{"formula": "Ni5Al3", "sg": "Cmmm", "case": "randomly placed Ni atoms on Al sites, 6.2 per 100 lattice sites, or 17% of the Al sites, begun with parallel moments", "xc": "PBEsol", "typical Al–Al nearest-neighbor distance [angstrom]": 2.73, "typical shortest Al–Ni distance for each Al atom [angstrom]": 2.40, "typical Ni–Ni nearest-neighbor distance [angstrom]": 2.45}
{"formula": "trinickel aluminide", "sg": "Pm-3m, No. 221", "case": "Ni randomly substituted for Al, 5.8 per 100 lattice sites, or 23% of the Al sites, begun with parallel moments", "xc": "PBEsol", "typical Al–Al nearest-neighbor distance [angstrom]": 3.49, "typical shortest Al–Ni distance for each Al atom [angstrom]": 2.47, "typical Ni–Ni nearest-neighbor distance [angstrom]": 2.45}